Calculated properties

GGA-PBEsol run on PtAg2(100) surface (P2/m, monoclinic), 13.8 Å thin film finished: surface energy = 1.20 J/m2
r²SCAN run on MgIr2Zn6(11-20) surface (R-3m, rhombohedral), 3.6 Å thin film finished: surface energy = 1.23 J/m2
PET-OMAD-S (machine-learned potential) run on VMoN2(11-20) surface (P-6m2, hexagonal), 4.2 Å thin film finished: surface energy = 2.91 J/m2
r²SCAN run on La5CS4(110) surface (I4/m, tetragonal), 19.3 Å thin film finished: surface energy = 0.84 J/m2
PET-OMat-S (machine-learned potential) run on BaVN3 (Cmcm), (100) surface, 8.5 Å film (remark: doubtful: the cells may differ in a second way, such as a distortion that only some of them made, so their differences needn't come from the stated change) finished: surface energy = 1.09 J/m2
HSE run on NaHgF3(11-20) surface (R3c, rhombohedral), 5.9 Å thin film finished: surface energy = 0.27 J/m2
PET-MAD-S 1.6 (machine-learned potential) run on CdZn4S4Se(100) surface (I-4m2, tetragonal), 5.8 Å thin film finished: surface energy = 0.53 J/m2
HISS run on Ca4Au5In(110) surface (P4/mmm, tetragonal), 10.1 Å thin film (remark: doubtful: it includes the strain energy of another functional's geometry) finished: surface energy = 0.56 J/m2